Crystal	Symmetry	Theory	Remark	Result
NiCrF$_5$	C2/c, No. 15	HSE06 hybrid DFT	-	maximum site-projected spin moment 2.878 μ_B
Zr$_3$NbAl$_2$C$_2$	P3m1, No. 156	MS0	-	DOS within ~0.4 eV of E$_F$ 0.347 states/eV per atom
BaPb$_2$Ag$_3$O$_6$	C2/m, No. 12	DFT (PBEsol)	without LO-TO splitting	ω$_{max}$(Γ) 505 1/cm
Sr$_2$CoPd$_3$Al$_4$	P$\bar{4}$m2, No. 115	r2SCAN meta-GGA	doubtful	ΔH$_f$ -0.61 eV atom⁻¹